[DFT (PBEsol)] Al2PAs [R3m]: hole mass (harmonic mean over directions) = 0.287 m_e
[DFT (PBE)] VNbTa2O10 [Pmm2]: hole mass (harmonic mean over directions) = 2.301 m_e
[vdW-DF-cx] ZrHf3S8 [P-4m2]: hole mass (harmonic mean over directions) = 0.370 m_e
[DFT (PBEsol)] ScLaSi2O7 [C2], under biaxial strain of +2.4% in the (010) plane, other dimensions fixed: hole mass (harmonic mean over directions) = 2.411 m_e
[DFT (PBEsol)] Al2YScO6 [R3]: hole mass (harmonic mean over directions) = 1.020 m_e
[mBJ] AlGaIn2S5O [Cm] (remark: doubtful): hole mass (harmonic mean over directions) = 1.398 m_e
[DFT (PBE)] TiO2 (titanium dioxide) [Fd-3m], +1.2% (001) biaxial strain (remark: doubtful): hole mass (harmonic mean over directions) = 1.304 m_e [experiment: unstrained TiO2 (anatase, I41/amd): hole mass 0.8 m_e (298 K)]
[DFT (LDA)] thortveitite-type Cd2As2O7 [C2/m], -0.75% biaxial strain in the (001) plane: hole mass (harmonic mean over directions) = 1.552 m_e, energy relative to the unstrained cell = 0.456 meV/atom, mean in-plane stress, positive in tension = -0.730 GPa
[rev-vdW-DF2] SnGe2Se2Te [P3m1] (remark: doubtful): hole mass (harmonic mean over directions) = 0.171 m_e
[DFT (LDA)] CuGaBr4 [C2/m] (remark: doubtful: the gap is so narrow that the bands may be inverted): hole mass (harmonic mean over directions) = 1.415 m_e
[DFT (PBE)] GeSnBr2I2 [R3m], uniaxially strained by -2.4% along [1-100]: hole mass (harmonic mean over directions) = 1.788 m_e
[DFT (PBE)] ZrGeSiO6 [P2] (remark: doubtful): hole mass (harmonic mean over directions) = 2.551 m_e
[DFT (PBEsol)] Cr2NaK3O8 [P-3m1], +3% uniaxial deformation along [0001], cell otherwise fixed (remark: doubtful): hole mass (harmonic mean over directions) = 3.987 m_e
[DFT (r2SCAN)] Na3SbO4 (sodium orthoantimonate) [P-43n], +2% (111) biaxial strain: hole mass (harmonic mean over directions) = 3.213 m_e
[DFT (PBEsol)] Cr2O3 [R-3c], +2% biaxial strain in the (10-10) plane (remark: doubtful): hole mass (harmonic mean over directions) = 3.345 m_e
[DFT (LDA)] In4P3As [Amm2] (remark: doubtful: the gap is so narrow that the bands may be inverted): hole mass (harmonic mean over directions) = 0.060 m_e
[DFT (LDA)] MoW3Se8 [Imm2]: hole mass (harmonic mean over directions) = 0.837 m_e
[DFT (r2SCAN)] ScTlS2 [P63/mmc], +1.8% shear strain between [0001] and [1-100]: hole mass (harmonic mean over directions) = 0.349 m_e, energy relative to the unstrained cell = 0.629 meV/atom, shear stress = 0.480 GPa
[mBJ] 33R-SiC [R3m], +3% uniaxial strain along [11-20]: hole mass (harmonic mean over directions) = 0.682 m_e [experiment: unstrained SiC (4H, P63mc): hole mass 1 m_e (300 K)]
[DFT (r2SCAN)] Ga2AlIn3P6 [P31m]: hole mass (harmonic mean over directions) = 0.283 m_e, shear modulus (Hill average) = 41.77 GPa, Young's modulus (Hill average) = 105.9 GPa, elastic constant C11 = 133.9 GPa, elastic constant C12 = 50.56 GPa
[PW91] W3MoO12 [I4mm], +2.4% biaxial strain in the (001) plane (remark: doubtful: the gap is so narrow that the bands may be inverted): hole mass (harmonic mean over directions) = 1.706 m_e
[DFT (PBEsol)] Cd8S7Se [P3m1]: hole mass (harmonic mean over directions) = 0.362 m_e
[DFT (PBEsol)] kutnahorite (MnCaC2O6), lattice fixed to that of CaMgC2O6 (remark: doubtful): hole mass (harmonic mean over directions) = 3.176 m_e
[DFT (PBE)] Al2GaLuO6 [R3] (remark: doubtful): hole mass (harmonic mean over directions) = 3.211 m_e